{"compound": "ZrAl2CaO6", "space_group": "P4/mmm", "method": "PW91", "computed direct gap Eg,dir [eV]": 2.395}
{"compound": "HfSi2GeO8", "space_group": "Cm", "method": "HSE06@PBE", "computed direct gap Eg,dir [eV]": 5.513}
{"compound": "LiSbO2", "space_group": "P3m1", "method": "PBE+rVV10L", "computed direct gap Eg,dir [eV]": 1.747}
{"compound": "MoW2O9", "space_group": "Cmmm", "system": "(001)-plane biaxial strain: +2.25%, cell clamped out of plane", "method": "HSE06@PBE", "computed direct gap Eg,dir [eV]": 2.376}